r2SCAN predicts that rhombohedral CaGa4Pd2Ru (#166) has a reflectance trough wavelength of 410 nm and a dip reflectivity R_dip of 38 %. r2SCAN predicts that tetragonal CGe2Nb2Y2 (#139) has a reflectance trough wavelength of 440 nm and a dip reflectivity R_dip of 41 %. r2SCAN gives tetragonal CoMoV2 (#123) a reflectance trough wavelength of 440 nm and a dip reflectivity R_dip of 57 %. r2SCAN gives orthorhombic Ag2FS (#74) a reflectance trough wavelength of 410 nm and a dip reflectivity R_dip of 15 %. r2SCAN gives Zr3Ru4Al (Pmmm) a reflectance trough wavelength of 660 nm and a dip reflectivity R_dip of 48 %. r2SCAN predicts that Y2Rh2Sb (Immm) has a reflectance trough wavelength of 660 nm and a dip reflectivity R_dip of 42 %. r2SCAN gives Ba2Ir2Sn (C2/c) a reflectance trough wavelength of 420 nm and a dip reflectivity R_dip of 43 %. r2SCAN+rVV10 gives tetragonal Ag4SnTe5 (#87) a reflectance trough wavelength of 460 nm and a dip reflectivity R_dip of 32 %. r2SCAN predicts that hexagonal HSi3Y5 (#193) has a reflectance trough wavelength of 700 nm and a dip reflectivity R_dip of 40 %. r2SCAN gives tetragonal AlCaIr2Ti (#119) a reflectance trough wavelength of 740 nm and a dip reflectivity R_dip of 44 %. r2SCAN predicts that orthorhombic AsCu2S3 (#36) has a reflectance trough wavelength of 630 nm and a dip reflectivity R_dip of 17 %. r2SCAN predicts that tetragonal InLa2Pt2 (#127) has a reflectance trough wavelength of 480 nm and a dip reflectivity R_dip of 42 %. r2SCAN+U gives tetragonal CrO4Sn (#119) a reflectance trough wavelength of 620 nm and a dip reflectivity R_dip of 9 %. r2SCAN gives BaPt2Cu (R-3m) a reflectance trough wavelength of 530 nm and a dip reflectivity R_dip of 42 %. r2SCAN gives monoclinic Mg5Zn4 (#12) a reflectance trough wavelength of 650 nm and a dip reflectivity R_dip of 77 %. r2SCAN gives SrYMg2 (P4/mmm) a reflectance trough wavelength of 540 nm and a dip reflectivity R_dip of 45 %.